Simulation summary

[DFT-PBEsol] GeO4Ti (P21/c), (001) surface plane, 9.8 Å thin film: surface energy = 1.20 J/m²
[hybrid DFT (HSE06)] Hf2Sc8Zr (P-1), tantalum replacing scandium (Ta_Sc) (next to 2 Hf, 9 Sc and 1 Zr), 1 out of 24: substitution energy = 0.35 eV
[DFT-PBEsol] Ag2AuS4V (I-42m), neutral vanadium-site vacancy (v_V), 32-atom supercell: density of states within about 0.4 eV of the Fermi level = 0.509 states/eV per atom
[r²SCAN+rVV10] Al3Au2NiSc2Zr (Amm2): formation energy = -0.77 eV per atom
[DFT (r2SCAN)] Ga4P3Sb (Cm): formation energy = -0.40 eV per atom
[DFT-PBEsol] LaPt2SiZn (P4/nmm): density of states within about 0.2 eV of the Fermi level = 0.744 states/eV per atom
[AM05+U] ErNaO2 (R-3m): largest spin moment on one atom = 2.940 μB
[DFT-PBEsol] B2LaOs2 (Fddd), phosphorus replacing boron (P_B), 1 out of 12: density of states within about 0.4 eV of the Fermi level = 0.373 states/eV per atom
[r²SCAN+rVV10] YScSb2 (Pmmn), (010) surface, 12.0 Å film: calculated band gap = 0.00 eV
[r²SCAN+D4] AsGa4N2P (Cm), (010) surface plane, 8.8 Å thin film (remark: doubtful: it includes the strain energy of another functional's geometry): surface energy = 0.36 J/m²
[DFT (r2SCAN)] CGe3Si2 (P3m1), neutral antisite silicon on the germanium sublattice (Si_Ge) (next to 1 C), 54-atom supercell: mean outward shift of the defect site's first shell of neighbours = -0.044 Å, largest shift of a host atom = 0.055 Å
[DFT (r2SCAN)] AcCsTe2 (R-3m), antimony replacing tellurium (Sb_Te), with 25% antimony (remark: doubtful: the cells may be in different spin or electronic states, so their differences needn't come from the stated change): mean distance from the doped site to its 3 nearest neighbours = 3.435 Å
[DFT-PBEsol] BaIr2O6 (P-31m), neutral oxygen self-interstitial (O_i), 27-atom supercell: density of states within about 0.4 eV of the Fermi level = 0.626 states/eV per atom
[DFT-PBEsol] YRuO3 (Pnma), (001) surface, 10.2 Å film: net magnetic moment = 0.17 μB per atom
[PET-OMat-S (machine-learned potential)] AsC2PTi4 (P-6m2): shear modulus (Hill average) = 111.1 GPa, Young's modulus (Hill average) = 274.1 GPa, elastic constant C11 = 277.6 GPa, elastic constant C12 = 94.12 GPa, elastic constant C13 = 125.2 GPa, elastic constant C33 = 311.0 GPa
[HISS+SOC] NbO4Rh, (001)-oriented film, roughly 13 angstroms thick, using the ordered phase's crystallographic axes: ionization potential = 7.67 eV